a-La2Si2O7, one Kr atom, at rest in the lowest-energy site of one cell, centered 2.61 Å from the nearest atom of the pristine glass, shortest contact Kr–O 2.85 Å by r²SCAN+rVV10 (remark: a learned potential made the glass) → harmonic wavenumber ν̃ of the highest-frequency guest mode in a rigid glass matrix 130 cm^-1, guest harm. vib. freq. (2nd highest, glass fixed) 100 cm^-1, guest harm. vib. freq. (3rd highest, glass fixed) 80 cm^-1
amorphous TiSi2O6, one triplet O2 molecule, at one cell's lowest site, centred 3.11 Å from the nearest atom of the undisturbed glass, closest contact O to O 3.11 Å, at rest by r²SCAN+rVV10 (remark: a learned potential made the glass; the search can miss sites where the gas takes an electron or reacts) → harmonic wavenumber ν̃ of the highest-frequency guest mode in a rigid glass matrix 1630 cm^-1, guest harm. vib. freq. (2nd highest, glass fixed) 100 cm^-1, guest harm. vib. freq. (3rd highest, glass fixed) 90 cm^-1, ω_harm of the guest (4th highest mode, fixed host) 80 cm^-1, ω_harm of the guest (5th highest mode, fixed host) 50 cm^-1, ω_harm of the guest (6th highest mode, fixed host) 40 cm^-1